DFT results

Formula, Symmetry, Theory, Photon energy at which the direct absorption coefficient reaches 1 μm⁻¹ [eV], Calculated optical absorption onset relative to Eg [eV], Photon energy at which the direct absorption coefficient reaches 10 μm⁻¹ [eV], Optical absorption coefficient for vertical transitions at a wavelength of 589 nm [per μm], Ideal solar conversion efficiency of a 0.5 micron thick PV cell without phonon-assisted absorption [%]
SrLa2Fe2O7, I4mm, r2SCAN+U shifted to the HSE06 gap, 3.79, 0.14, 3.99, 0.00, 0.3
C21H16N2, P-1, r2SCAN+rVV10 shifted to the HSE06 gap, 4.32, 0.17, 4.61, 0.00, 0.0
TiTeO3F2, P21/m, r2SCAN+rVV10 shifted to the HSE06 gap, 4.49, 0.07, 4.58, 0.00, 0.0
C6H14Cl2MnN2O4, P21, r2SCAN+rVV10 shifted to the HSE06 gap, 5.19, 0.08, 7.30, 0.00, 0.0
C6H8O3, P21/c, r2SCAN+rVV10 shifted to the HSE06 gap, 5.49, 0.22, 7.15, 0.00, 0.0
Rb8IBr4Cl3, R-3m, r2SCAN+rVV10 shifted to the HSE06 gap, 5.42, 0.10, 6.40, 0.00, 0.0
zinc fluorozirconate, R-3, r2SCAN shifted to the HSE06 gap, 8.66, 0.16, 8.68, 0.00, 0.0
Tl3TeO3F3, R3m, r2SCAN shifted to the HSE06 gap, 4.09, 0.11, 4.22, 0.00, 0.0